Computed values

Zn2Be4S3Se3 [P3m1] / r2SCAN / reciprocal of the direction-averaged inverse hole effective mass 0.488 m0
KRbCs2Cl4 [P2/m] / optPBE-vdW (remark: doubtful) / reciprocal of the direction-averaged inverse hole effective mass 2.030 m0
ordered SrS0.25Se0.75 [Cmmm] / r2SCAN / reciprocal of the direction-averaged inverse hole effective mass 0.493 m0
Ba2In2O5 [C2/m] / EV93 (remark: doubtful) / reciprocal of the direction-averaged inverse hole effective mass 1.541 m0
Al2CaGe2O8 [P-3] / PBEsol (remark: doubtful) / reciprocal of the direction-averaged inverse hole effective mass 5.040 m0
GaInLi2Se4 [I-4] / PBEsol / reciprocal of the direction-averaged inverse hole effective mass 0.464 m0 / shear modulus (VRH average) 15.02 GPa / Young's modulus (Voigt–Reuss–Hill average) 39.51 GPa / elastic modulus C11 47.32 GPa / elastic modulus C12 25.74 GPa
Ba2PtH4 [I4/mmm] / r2SCAN (remark: doubtful) / reciprocal of the direction-averaged inverse hole effective mass 1.163 m0
SnGeSi4 [Cm] / r2SCAN / reciprocal of the direction-averaged inverse hole effective mass 0.171 m0
BaSrCl4 [P4/nmm], 2 + 2 superlattice / r2SCAN (remark: doubtful) / reciprocal of the direction-averaged inverse hole effective mass 1.274 m0
Al3Hg3Sb3SO2 [Cm] / r2SCAN-L (remark: doubtful) / reciprocal of the direction-averaged inverse hole effective mass 0.361 m0
Mg4SiGeO8 [P3m1] / PBEsol / reciprocal of the direction-averaged inverse hole effective mass 3.558 m0 / shear modulus (VRH average) 65.70 GPa / Young's modulus (Voigt–Reuss–Hill average) 166.2 GPa / ω_max(Γ) of the simulation cell 933.2 cm⁻¹ / enthalpy of mixing ΔH_mix from the P-3m1 end members Mg2SiO4 and Mg2GeO4 1.132 meV/atom / Poisson's ratio (Hill) 0.265
LiAgGa2S4 [I-42m] / PBEsol / reciprocal of the direction-averaged inverse hole effective mass 0.862 m0 / shear modulus (VRH average) 22.91 GPa / Young's modulus (Voigt–Reuss–Hill average) 60.91 GPa / elastic modulus C11 78.46 GPa / elastic modulus C12 56.77 GPa / elastic modulus C13 45.72 GPa
KGaGeS4 [I-4] / PBEsol+SOC / reciprocal of the direction-averaged inverse hole effective mass 1.958 m0
Cd3Hg2STe4 [R3m] / r2SCAN (remark: doubtful: the gap is so narrow that the bands may be inverted) / reciprocal of the direction-averaged inverse hole effective mass 0.069 m0
ScAgCsFrCl6 [F-43m] / PBEsol / reciprocal of the direction-averaged inverse hole effective mass 0.847 m0 / shear modulus (VRH average) 11.44 GPa / Young's modulus (Voigt–Reuss–Hill average) 30.68 GPa / elastic modulus C11 46.36 GPa / elastic modulus C12 25.07 GPa
Sr3As2 [P-3m1] / TASK / reciprocal of the direction-averaged inverse hole effective mass 0.499 m0
Ag3TeSe3Br [R3m] / SCAN / reciprocal of the direction-averaged inverse hole effective mass 0.859 m0
GeAs4STe6 [P-3m1] / BEEF-vdW / reciprocal of the direction-averaged inverse hole effective mass 0.338 m0
Hg2Cu4SiGeS8 [Pm] / PBEsol / reciprocal of the direction-averaged inverse hole effective mass 0.282 m0 / shear modulus (VRH average) 29.86 GPa / Young's modulus (Voigt–Reuss–Hill average) 79.81 GPa / ω_max(Γ) of the simulation cell 493.5 cm⁻¹ / enthalpy of mixing ΔH_mix from the Pmn21 end members Cu2HgSiS4 and Cu2HgGeS4 0.812 meV/atom / Poisson's ratio (Hill) 0.336
MgCaLi2Br4Cl2 [P1] / PBEsol / reciprocal of the direction-averaged inverse hole effective mass 1.676 m0 / shear modulus (VRH average) 13.24 GPa / Young's modulus (Voigt–Reuss–Hill average) 34.35 GPa / ω_max(Γ) of the simulation cell 295.3 cm⁻¹ / enthalpy of mixing ΔH_mix from the R3 end members Li2CaMgCl6 and Li2CaMgBr6 4.968 meV/atom / Poisson's ratio (Hill) 0.297
CaCd7O8 [P3m1] / r2SCAN / reciprocal of the direction-averaged inverse hole effective mass 0.426 m0 / shear modulus (VRH average) 14.66 GPa / Young's modulus (Voigt–Reuss–Hill average) 41.76 GPa / elastic modulus C11 138.7 GPa / elastic modulus C12 106.8 GPa
AuMgRbTe2 [Cmme] / PBEsol (remark: doubtful) / reciprocal of the direction-averaged inverse hole effective mass 0.570 m0
Tl2HfCl2Br4 [C2/m] / PBEsol / reciprocal of the direction-averaged inverse hole effective mass 0.825 m0
Al4PAsSb2 [I-42m] / LDA / reciprocal of the direction-averaged inverse hole effective mass 0.224 m0 / ω_max(Γ) of the simulation cell 384.9 cm⁻¹